DFT results

When a freestanding (101)-oriented tetragonal ZrO2 (P42/nmc) thin film with a thickness of 6 cation layers (indexed on a 3.6 × 3.6 × 5.2 Å cell, with 2 H2O taken up on each face, doped with 2 La for Zr and 1 O vacancy per 45 Å² cell, dopants in the outermost cation layer) is calculated with one-shot HSE06 on r2SCAN+rVV10 orbitals and geometries (remark: the same calculation in r2SCAN+rVV10 missed its lab check; includes a lasting rearrangement of the host), the energy of segregation from the slab's innermost layers (negative when energetically favourable) is -0.683 eV per La.